First-principles data

When Ta2W3Mo4 intermetallic (P-3m1, No. 164) is calculated with EAM (force field), the lowest optical phonon at the zone centre (negative if imaginary) is 100.7 cm⁻¹.
When wolframite-type GaNbO4 is calculated with SevenNet-l3i5 (machine-learned potential), the lowest optical phonon at the zone centre (negative if imaginary) is 122.9 cm⁻¹.
When MnFe3Ni8 intermetallic (F222, No. 22) is calculated with v2-sregTM, the density of states within about 0.4 eV of the Fermi level is 0.843 states/eV per atom, the spin polarisation near the Fermi level is -53.25 % and the largest spin moment on one atom is 3.260 μB.
When the (11-20) surface of InAl2BAs4 (R3m) (3.9 Å film) is calculated with GGA-PBEsol, the surface energy is 0.4 J/m².
When the (110) surface of PtNi2CuAl4 (P4mm) (6.2 Å film) is calculated with SG4 (remark: doubtful), the density of states within about 0.2 eV of the Fermi level is 0.485 states/eV per atom.
We ran GGA-PBEsol on the (1 0 0) surface of CaCuAl intermetallic (Pnma, No. 62) (7.0 Å slab) (remark: doubtful) and found that its density of states within about 0.2 eV of the Fermi level is 0.480 states/eV per atom.
When the (1 0 0) surface of TiNb4 intermetallic (C2/m, No. 12) (13.4 Å slab) is calculated with HSE, the work function is 3.5 eV.
We ran HSE on neutral S on the Au site in AuCu2AlS4 (gold copper aluminum sulfide) (I-42m, No. 121) (32-atom supercell) and found that its density of states within about 0.4 eV of the Fermi level is 0.467 states/eV per atom.